DFT results

- gaseous CH2NMe2, name: dimethylaminomethyl radical: CCSD(T)//ωB97X-D3(BJ) (remark: not checked against measurements; the ion is at best metastable) vertical detachment energy of the anion 0.26 eV
- gaseous Rh(iPr-amd), name: (N,N'-diisopropylacetamidinato)rhodium: ωB97M-V//ωB97X-D3(BJ) (remark: not checked against measurements; a ground state's spin is unsure) vertical detachment energy of the anion 0.44 eV
- gaseous PhCOOH, name: benzoic acid: r²SCAN-D4//ωB97X-D3(BJ) (remark: not checked against measurements) vertical detachment energy of the anion 0.52 eV
- gaseous CH2FCH2F, name: 1,2-difluoroethane: ωB97M-V//ωB97X-D3(BJ) (remark: not checked against measurements; spin-contaminated; the ion is at best metastable) E(neutral) − E(anion) at the optimised anion geometry (weakly bound fragments) 3.88 eV